Computed values

At the r2SCAN+rVV10 level, an SnS-type monolayer of Si2SSe (Si and S above, Si and Se below) (in a form with no polar shift, on its own relaxed lattice) (remark: not checked against measurements; the gap closes away from the polar form, so it's sensitive to the k-mesh; the gap closes, so it's sensitive to the k-mesh) shows an E − E_polar of 407.12 meV per 4-atom cell. At the DD-PBE0 on HSE06 geometries level, Ag on Zn's site next to interstitial H in wurtzite ZnO [P63mc] (charge +1, spin 1/2, about Cs symmetry, nucleus: Zn with 4 O at 1.94 to 2.01 Å, 3.03 Å from the atom with the most spin, mean of 2 alike) (remark: sensitive to the k-mesh) shows an integrated spin magnetization in the atom's Voronoi volume of 0.006 electrons. At the harmonic transition-state theory on r2SCAN+rVV10//rev-vdW-DF2 level, SiH(CH3)3* dissociation into SiH(CH3)2* and CH3* on F-precovered Ru(0001) (11.8 F/nm²) (1.02 nm² surface supercell) (remark: the same calculation in rev-vdW-DF2 missed its lab check on clean surfaces' barriers; only an estimate, as no saddle converged; may be too fast, as any rise to the separated fragments isn't counted) shows a 200 °C forward rate constant, log10(k/s⁻¹) of -6.9, a 300 °C forward rate constant, log10(k/s⁻¹) of -3.8, a 400 °C forward rate constant, log10(k/s⁻¹) of -1.6 and a log10 of the reactive sticking coefficient at 300 °C, neglecting site blocking by the layer of -12.7. At the HSE06 on r2SCAN geometries level, an O atom (bonded to 1 In and 2 Ga; 2.95 Å from the defect) at an O vacancy (charge +2; the missing O was bonded to 1 In and 2 Ga; nearest metals In at 2.4 Å, Ga at 2.4 Å, Zn at 2.7 Å, Zn at 2.8 Å and Zn at 3.0 Å) in amorphous In-Ga-Zn oxide (In:Ga:Zn = 1:2:1) (remark: such values missed their lab check; a learned potential made the glass) shows a ¹⁷O C_Q of 6.01 MHz.